Calculated properties

otherwise H-covered 4H-SiC(000-1) with bilayer steps, reaction Si2H6(g) → SiH3* + SiH3* (dissociative adsorption; SiH3 goes to the C atom and SiH3 to the Si atom) at an atom of a step's edge and a top atom bonded to it (bare Si and bare C), 2.62 nm² cell
functional: transition-state theory on HSE06-D3(BJ)//r²SCAN+rVV10
remark: r2SCAN+rVV10 missed its lab check on barriers
log10 of the reaction rate per free site in s⁻¹ from the gas at 1 Torr and 1100 °C: 4.0
log10 of the reaction rate per free site in s⁻¹ from the gas at 1 Torr and 1350 °C: 3.6
log10 of the reaction rate per free site in s⁻¹ from the gas at 1 Torr and 1600 °C: 3.4

reaction of H$_{3}$O⁺(aq) with the SiO$_{2}$ model cluster Si(OSiH$_{3}$)$_{2}$(OH)-OSiH$_{3}$ that hydrolyzes the Si–O bond, 3 further explicit waters, etchant at 1 mol/L, associative path
functional: ωB97M-V/SMD//B3LYP-D4
remark: this method missed its lab check; the change with temperature is unreliable; probably too high, as the hydronium must stay beside the bond
activation free energy at 80 °C (largest rise from the reactants or any earlier minimum): 100.0 kJ/mol
log10 of the Eyring rate constant per bond (s⁻¹) at 80 °C and 1 M etchant: -1.9
activation free energy at 160 °C (largest rise from the reactants or any earlier minimum): 116.9 kJ/mol
log10 of the Eyring rate constant per bond (s⁻¹) at 160 °C and 1 M etchant: -1.1

random zinc-blende CdTe0.833Se0.167 alloy
functional: r²SCAN
a: 6.485 angstrom
average cadmium-selenium bond length: 2.687 angstrom
average cadmium-tellurium bond length: 2.834 angstrom

amorphous InGaZnO_x (In/Ga/Zn molar ratio 1/3/2), In atom (bonded to 5 O; 2.48 Å from the defect) at an O vacancy (charge 0; the missing O was bonded to 2 In, 1 Ga and 1 Zn; nearest metals In at 1.4 Å, Ga at 1.6 Å, In at 2.5 Å, Zn at 2.6 Å and Ga at 3.7 Å)
functional: r²SCAN
remark: not checked against measurements; a learned potential made the glass; with the core hole its sign may differ
initial-state indium 1s core-electron binding energy minus its mean value in the film without defects: 0.76 eV
change in the atom's initial-state In 1s binding energy on introducing the defect: 0.56 eV

aqueous-phase reaction between HF and Sn(OH)$_{3}$(OIn(OH)$_{2}$(H$_{2}$O)) producing In(OH)$_{3}$(H$_{2}$O) and SnF(OH)$_{3}$, undissociated molecules at 1 mol/L in pure water, no explicit solvent
functional: DLPNO-CCSD(T)/CBS//B3LYP-D4 plus ωB97M-V/SMD solvation
remark: checked against only a few measurements; the continuum hydrates HF too weakly
Δ$_{r}$G(25 °C): -18.6 kJ/mol

reaction of [Co(H$_{2}$O)$_{6}$]²⁺ with C$_{3}$H$_{3}$NS in water to give [Co(C$_{3}$H$_{3}$NS)(H$_{2}$O)$_{5}$]²⁺ and H$_{2}$O, ligand, in any protonation state: thiazole
functional: PBE0-D3(BJ)/SMD//B3LYP-D4 with 12 explicit outer waters
remark: the same calculation in ωB97M-V/SMD missed its lab check; the method's mean absolute error on like measurements is 2.2 log units
decadic logarithm of the complexation constant at 25 °C: 5.0

the reaction Ru(PhEt)(chd)* + O* → Ru(chd)* + cyclo[C(CH2CH3)CH(O)CHCHCHCH]* on Ru(10-15), PhEt: ethylbenzene, chd: 1,3-cyclohexadiene
functional: harmonic transition-state theory on optB88-vdW//rev-vdW-DF2
remark: the same calculation in rev-vdW-DF2 missed its lab check on barriers; the saddle is only one stage's, and another may be higher; the barrier may be far too high, as the path may not begin at the reactant's lowest pose; the path may not begin at the reactant's pose; DFT didn't follow the whole path
lg(k$_{rev}$/s⁻¹) at 300 °C, site-normalised, unit coverages: -0.7

gas-phase dissociative electron attachment e⁻ + SnMe3 → SnMe2 + CH3⁻
functional: r²SCAN-D4//ωB97X-D3(BJ)
remark: not checked against measurements
thermochemical threshold at 0 K: 1.74 eV

clean Si0.75Ge0.25(001)-2×1, band of the antisymmetric deformation of GeH3 bonded to Si (2 modes per cell) at the reacting site after the step GeH4(g) → GeH3* + H* (at the two atoms of one dimer (bare Si and bare Si)), 2.4 nm² cell
functional: GGA-PBEsol
remark: not checked against measurements; the product may have lower forms; rough, from few k-points
per-cell infrared absorption intensity summed over x and y in the surface plane: 100 km/mol

normal near-interface C-C bond in model 4 of the polar-face SiO$_{2}$/4H-SiC stack, 1.1 Å into the 4H-SiC from interface 1, the Si face, (0001), of 4H-SiC against SiO2
functional: HISS
remark: one site in one model; shallow levels aren't counted; the defect moves or rebonds away from this site
equilibrium defect charge at E$_{F}$ − E$_{V}$ = 0, referenced to the 4H-SiC valence band: 2 e
stable charge state at the CBM of 4H-SiC: 0.00 e

aqueous [Co(C$_{3}$H$_{2}$O$_{4}$)(H$_{2}$O)$_{4}$]⁺/[Co(C$_{3}$H$_{2}$O$_{4}$)(H$_{2}$O)$_{4}$] redox couple, ligand, in any protonation state: malonate
functional: r²SCAN-D4/SMD//B3LYP-D4 with no outer waters and a literature proton hydration energy
remark: the same calculation in ωB97M-V/SMD missed its lab check; the method's mean absolute error on like measurements is 0.26 V
E° vs SHE: 0.91 V

amorphous Ga$_{2}$O$_{3}$, H atom (neighbours Ga at 1.58 Å (which has 3 O), Ga at 1.73 Å (5 O); nearest O at 2.46 and 2.48 Å) at an O vacancy holding one H (charge 0; as H on metal; the missing O was bonded to 3 Ga; nearest metals Ga at 2.2 Å, Ga at 2.4 Å, Ga at 2.6 Å, Ga at 3.1 Å and Ga at 3.3 Å)
functional: HSE06 on r²SCAN geometries
remark: not checked against measurements; a learned potential made the glass; this form is never the stable one in HSE06
A$_{iso}$(¹H): 9.3 MHz
principal value of A(¹H) with the smallest magnitude: 8.0 MHz
A$_{mid}$(¹H) (hyperfine principal value of intermediate magnitude): 8.8 MHz
largest-magnitude eigenvalue of the ¹H hyperfine matrix: 11.1 MHz

Si$_{3}$N$_{4}$, silicon recoil atom, β-Si3N4 structure, bonded to 4 N, 182-atom cell at 0 K, kicked along [0.23 0.03 -0.26 1], 60° from pointing at a bonded neighbour, on a line that passes 1.2 Å from the N atom 3.4 Å ahead
functional: r²SCAN molecular dynamics
max. KE of any other atom (E$_{PKA}$ = 11.9 eV): 2.7 eV
max. KE of any other atom (E$_{PKA}$ = 14.3 eV): 2.9 eV
max. KE of any other atom (E$_{PKA}$ = 17.2 eV): 3.1 eV
max. KE of any other atom (E$_{PKA}$ = 20.6 eV): 3.4 eV
max. KE of any other atom (E$_{PKA}$ = 24.8 eV): 4.0 eV
max. KE of any other atom (E$_{PKA}$ = 29.7 eV): 4.8 eV

an isolated pair of neutral Li and Mo atoms, lowest electronic state found, spin-unrestricted
functional: scalar-relativistic r²SCAN
mean-square total spin ⟨S²⟩ at a distance of 0.1 Å: 3.75
mean-square total spin ⟨S²⟩ at a distance of 0.125 Å: 3.75
mean-square total spin ⟨S²⟩ at a distance of 0.15 Å: 3.75
mean-square total spin ⟨S²⟩ at a distance of 0.2 Å: 3.75
mean-square total spin ⟨S²⟩ at a distance of 0.25 Å: 3.75
mean-square total spin ⟨S²⟩ at a distance of 0.3 Å: 3.75

organosilica glass (SiCOH) with Si:CH3 = 3:1 (model composition Si$_{30}$C$_{10}$O$_{55}$H$_{30}$), reaction Si-CH3 + H2O → Si-OH + CH4 of one molecule with one Si-CH3 bond, at one 1.83 Å bond picked as typical, with the attacked Si bonded to O at 1.61, O at 1.63, O at 1.65 and C at 1.83 Å, and the leaving C to 3 H and 1 Si at angles of 110°, 111° and 112° to the bond
functional: r²SCAN+rVV10
remark: this method missed its lab check on reaction energies; the glass is a bond-switching model
ΔG of reaction with the byproduct outgassed at 25 °C, 1 bar per gas: -1.07 eV
ΔG of reaction with the byproduct outgassed at 400 °C, 1 bar per gas: -1.04 eV
ΔG of reaction with the byproduct outgassed at 900 °C, 1 bar per gas: -0.98 eV

hydroxylated m-ZrO$_{2}$(001) at a bridging OH coverage of 7.5 nm⁻²
functional: r²SCAN on r²SCAN+rVV10 geometries
optical dielectric constant ε$_{∞}$ at the center of a thin slab, perpendicular to the surface: 4.6

cyclo[CH(SiCl$_{3}$)CHCHCHCH]* → Cp(ads) + SiCl$_{3}$* on the Si-terminated (111) surface of NiSi$_{2}$
functional: optB88-vdW//rev-vdW-DF2
remark: not checked against measurements
reaction energy with each species adsorbed separately: -0.13 eV

bare Cu(111), reaction HfCp2Me2 → Hf(C5H5)2Me* + Me* (HfCp2Me2 = bis(cyclopentadienyl)dimethylhafnium), 0.88 nm² cell
functional: r²SCAN+rVV10
remark: this method missed its lab check on barriers; a lower path may exist
surface reaction barrier starting from the adsorbed state: 0.76 eV
apparent activation energy relative to the separated reactants: -0.17 eV

bare NiAl(110), MoCl5 adsorbed on a full inhibitor layer of aniline (bound by aniline → C6H6N* + ½ H2; 4.3 per nm²), 0.92 nm² cell
functional: optB88-vdW//r²SCAN+rVV10
remark: not checked against measurements; the adsorbed precursor is ionized, so this holds only at about one per cell
energy change on adsorption of the intact molecule (negative if bound): -0.91 eV

restructured a-SiO$_{2}$ with F after adsorption of 1.4 HF molecules per nm², reaction HF(g) → HF(surface, split or whole), 1.45 nm² cell
functional: RPBE//r²SCAN+rVV10
remark: not checked against measurements; a rebuilt layer, which a real surface needn't reach; one patch of a glass that a learned potential made
ΔE$_{r}$ averaged over coverage from 0 to this value: -0.73 eV
mean ΔE$_{rxn}$ from 0.7 nm⁻² up to this coverage: -0.56 eV

gas-phase dissociative ionization e⁻ + WCl5(NHMe) → WCl4(NHMe)⁺ + Cl + 2 e⁻
functional: r²SCAN-D4//ωB97X-D3(BJ)
remark: not checked against measurements
thermochemical threshold at 0 K: 10.22 eV

ZnS (space group F$\bar{4}$3m), decohesion between adjacent (111) planes, cut between atomic planes 2.34 Å apart, with Zn outermost on one side and S on the other
functional: r²SCAN
remark: not checked against measurements
peak tensile stress in unrelaxed cleavage: 17.1 GPa
critical opening δ$_{c}$ at peak cohesive stress: 0.6 angstrom

amorphous GaZnO_x (Ga/Zn = 5/1), Zn atom (bonded to 5 O; 3.77 Å from the defect) at an O vacancy holding one H (charge +1; as H on metal; the missing O was bonded to 3 Ga; nearest metals Ga at 2.0 Å, Ga at 2.4 Å, Ga at 2.5 Å, Ga at 3.1 Å and Zn at 3.5 Å)
functional: r²SCAN
remark: such values missed their lab check; a learned potential made the glass
QCC C_Q for Zn-67: -18.2 MHz
asymmetry parameter of the nuclear quadrupole interaction: 0.12

gaseous PI, name: phosphorus monoiodide
functional: CCSD(T)//ωB97X-D3(BJ)
remark: not checked against measurements
IP_vert: 8.58 eV
first adiabatic ionization energy: 8.58 eV
EA_vert: 1.30 eV
adiabatic electron affinity (AEA): 1.43 eV
vertical photodetachment energy of the anion: 1.46 eV

Pt(111) whose terrace holds 5.6 Cl atoms per nm², etch step *PtCl3 + *Cl → PtCl4(g) (the Pt is an adatom, and takes Cl from the terrace), 1.07 nm² cell
functional: r²SCAN+rVV10
remark: not checked against measurements; its electronic state is in doubt; the open-shell product is less sure
reaction energy to the separated products: 4.45 eV
energy change on desorption of the gaseous product: 4.32 eV
desorption energy of the gaseous product from its lowest adsorbed form found: 4.50 eV

HN(CH3)2 adsorbed on Ni(111)
functional: rev-vdW-DF2
remark: this method missed its lab check
adsorption energy E$_{ads}$ (negative = bound): -1.19 eV
E$_{form}$ (ref. CH$_{4}$(g), NH$_{3}$(g), H$_{2}$(g)): 0.70 eV

the gas-phase reaction BiMe2(iBu) → BiMe2 + iBu
functional: PBE0-D3(BJ)
remark: not checked against measurements
bond dissociation enthalpy (BDE) at 298 K: 199.4 kJ/mol
reaction entropy ΔS$_{r}$ (298 K, 1 bar): 188 J/(mol K)

HfSi(011) surface (space group Pnma), outer planes as cut: Si2/Hf2/Hf2/Si2 at depths of 0.0/0.8/1.6/2.4 Å, axes: 6.9 × 3.8 × 5.2 Å
functional: RPBE//rev-vdW-DF2
remark: not checked against measurements
E$_{surf}$: 1.76 J m-2

($\bar{1}$11)-oriented monoclinic HfO$_{2}$ after surface hydroxylation (2.3 × 10¹⁴ terminal and 2.3 × 10¹⁴ bridging OH groups/cm²), surface O atom (bonded to Hf, and to Ta of the adsorbate; 0.2 Å above the adsorbate-free surface's top heavy atom) beside the adsorbed product of the step O-H* + TaCl5 → O-TaCl4* + HCl, coverage 0.76 per nm²
functional: r²SCAN on r²SCAN+rVV10 geometries
remark: the product may have lower forms
Bader effective charge of oxygen in the ground state: -1.09 e
Q$_{Bader}$ of O (final state, incl. core-hole charge): -0.69 e

zinc-blende Si$_{0.5}$Ge$_{0.5}$, fluorine interstitial defect paired with an oxygen interstitial defect, an ordered alloy, charge -1, Cs symmetry
functional: RPBE at r²SCAN's lattice
remark: the defect has a further local mode, which wasn't calculated
defect bond length d_O-Si from a single-k-point calculation in the 64-site supercell: 1.646 angstrom
defect bond length d_F-Si from a single-k-point calculation in the 64-site supercell: 1.834 angstrom

gas-phase reaction TiCl3(NHiPr) → TiCl3(NH2) + propene
functional: PBE0-D3(BJ)
absolute wavenumber of the transition state's imaginary normal mode: 1069 cm-1
breaking C-H bond length in the transition state: 1.209 angstrom
breaking N-C bond length in the transition state: 2.491 angstrom
d(N-H) of the forming bond in the transition state: 1.696 angstrom

gas-phase reaction MoOF4 + Si(NH2)(OSiH3)3 → Mo(OSi(OSiH3)3)(NH2)F4, second reactant: a molecular model of an amino group on oxide; surface modeled: silicon oxynitride
functional: transition-state theory with Eckart tunneling on r²SCAN-D4//ωB97X-D3(BJ)
remark: not checked against measurements
log10(k$_{∞}$/cm³ molecule⁻¹ s⁻¹) at 100 °C: -26.7
log10(k$_{∞}$/cm³ molecule⁻¹ s⁻¹) at 200 °C: -24.5
log10(k$_{∞}$/cm³ molecule⁻¹ s⁻¹) at 300 °C: -23.1
log10(k$_{∞}$/cm³ molecule⁻¹ s⁻¹) at 400 °C: -22.1